When AgBOF2 [P21/c] is calculated with r2SCAN, the average QTAIM charge of Ag is 0.80 e, the average QTAIM charge of B is 2.47 e, the average QTAIM charge of O is -1.57 e and the average QTAIM charge of F is -0.85 e.

When G-phase Ti₆Co₁₆Si₇ is calculated with r2SCAN, the average QTAIM charge of Ti is 1.39 e, the average QTAIM charge of Co is -0.56 e and the average QTAIM charge of Si is 0.09 e.

When PdCu₂Au₉ [P4/mmm] is calculated with r2SCAN, the average QTAIM charge of Pd is 0.07 e, the average QTAIM charge of Cu is 0.43 e and the average QTAIM charge of Au is -0.10 e.

When InSn2S4 [Cmmm] is calculated with r2SCAN, the average QTAIM charge of In is 1.42 e, the average QTAIM charge of Sn is 1.22 e and the average QTAIM charge of S is -0.97 e.

We ran r2SCAN+rVV10 on PbCdIn2I6 [R3] and found that its average QTAIM charge of Pb is 1.01 e, its average QTAIM charge of Cd is 0.91 e, its average QTAIM charge of In is 0.66 e and its average QTAIM charge of I is -0.54 e.

We ran r2SCAN+U on NiGaBO₄ [Cmcm] and found that its average QTAIM charge of Ni is 1.37 e, its average QTAIM charge of Ga is 1.95 e, its average QTAIM charge of B is 2.42 e and its average QTAIM charge of O is -1.43 e.

When ScRhSb [Pnma] is calculated with r2SCAN, the average QTAIM charge of Sc is 1.59 e, the average QTAIM charge of Rh is -1.17 e and the average QTAIM charge of Sb is -0.42 e.

We ran r2SCAN on Y₂Pt₅Ga [I4mm] and found that its average QTAIM charge of Y is 1.82 e, its average QTAIM charge of Pt is -0.79 e and its average QTAIM charge of Ga is 0.30 e.

When Ti₄InN [Cmcm] is calculated with r2SCAN, the average QTAIM charge of Ti is 0.88 e, the average QTAIM charge of In is -1.49 e and the average QTAIM charge of N is -2.01 e.

We ran r2SCAN+U+rVV10 on Tl₃Mn₂SnCl₉ [P-3m1] and found that its average QTAIM charge of Tl is 0.81 e, its average QTAIM charge of Mn is 1.45 e, its average QTAIM charge of Sn is 1.38 e and its average QTAIM charge of Cl is -0.75 e.

We ran r2SCAN on WPt2 [I4/mmm] and found that its average QTAIM charge of W is 1.05 e and its average QTAIM charge of Pt is -0.53 e.

When Rb₂CuVCl₆ [P-3m1] is calculated with r2SCAN+U+rVV10, the average QTAIM charge of Rb is 0.88 e, the average QTAIM charge of Cu is 0.73 e, the average QTAIM charge of V is 1.73 e and the average QTAIM charge of Cl is -0.70 e.

We ran r2SCAN on Li₇Cu₆O₁₂ [P-1] and found that its average QTAIM charge of Li is 0.90 e, its average QTAIM charge of Cu is 1.24 e and its average QTAIM charge of O is -1.14 e.

We ran r2SCAN+rVV10 on C₁₆H₁₃NO₃S [P-1] and found that its average QTAIM charge of C is 0.07 e, its average QTAIM charge of H is 0.08 e, its average QTAIM charge of O is -1.32 e, its average QTAIM charge of N is -1.28 e and its average QTAIM charge of S is 3.21 e.

We ran r2SCAN on V₆IrAl [Amm2] and found that its average QTAIM charge of V is 0.39 e, its average QTAIM charge of Ir is -2.49 e and its average QTAIM charge of Al is 0.17 e.

When Pt₄GaSb [P4/mmm] is calculated with r2SCAN, the average QTAIM charge of Pt is -0.50 e, the average QTAIM charge of Ga is 0.93 e and the average QTAIM charge of Sb is 1.05 e.

We ran r2SCAN on K₂CaP₂O₇ [P2₁/c] and found that its average QTAIM charge of K is 0.88 e, its average QTAIM charge of Ca is 1.67 e, its average QTAIM charge of P is 3.85 e and its average QTAIM charge of O is -1.59 e.

When LaAuBi [R-3m] is calculated with r2SCAN+rVV10, the average QTAIM charge of La is 1.60 e, the average QTAIM charge of Au is -0.96 e and the average QTAIM charge of Bi is -0.63 e.

We ran r2SCAN+U on LiTl₂CeBr₆ [P2₁/c] and found that its average QTAIM charge of Li is 0.92 e, its average QTAIM charge of Tl is 0.72 e, its average QTAIM charge of Ce is 1.99 e and its average QTAIM charge of Br is -0.72 e.

We ran r2SCAN+U on Ni₃Mn₂V(PO₄)₆ [R3] and found that its average QTAIM charge of Ni is 1.53 e, its average QTAIM charge of Mn is 1.81 e, its average QTAIM charge of V is 2.45 e, its average QTAIM charge of P is 3.89 e and its average QTAIM charge of O is -1.42 e.

When Sr3AlAs3 [Pnma] is calculated with r2SCAN+rVV10, the average QTAIM charge of Sr is 1.41 e, the average QTAIM charge of Al is 1.85 e and the average QTAIM charge of As is -2.03 e.

We ran r2SCAN+rVV10 on CuC₁₂N₄H₈Br₂ [P-1] and found that its average QTAIM charge of Cu is 1.01 e, its average QTAIM charge of C is 0.36 e, its average QTAIM charge of N is -1.30 e, its average QTAIM charge of H is 0.13 e and its average QTAIM charge of Br is -0.58 e.

When AgMg₂AlSe₄ [I-42m] is calculated with r2SCAN+rVV10, the average QTAIM charge of Ag is 0.32 e, the average QTAIM charge of Mg is 1.65 e, the average QTAIM charge of Al is 2.24 e and the average QTAIM charge of Se is -1.47 e.

When CoIn₂TeO₈ [Cmmm] is calculated with r2SCAN+U, the average QTAIM charge of Co is 1.79 e, the average QTAIM charge of In is 2.05 e, the average QTAIM charge of Te is 3.45 e and the average QTAIM charge of O is -1.17 e.